compound	space group	theory	K$_{0}$ [GPa]
SrCr$_{2}$As$_{2}$	I4/mmm	DFT-r2SCAN	58
CsBi$_{2}$CuS$_{4}$	Cmc2$_{1}$	r2SCAN+rVV10	31
SrYAu$_{2}$Ga$_{2}$	P$\bar{3}$m1	DFT-r2SCAN	68
Na$_{6}$O(SO$_{4}$)$_{2}$	Fm$\bar{3}$m	DFT-r2SCAN	49
Ruddlesden-Popper dicalcium manganate	I4$_{1}$/acd	r2SCAN+U	156
Zr$_{2}$Nb$_{2}$Pt	I4/mmm	DFT-r2SCAN	157
ScMoGe	Pnma	DFT-r2SCAN	143
EuMnOSe	Cmc2$_{1}$	DFT-r2SCAN	62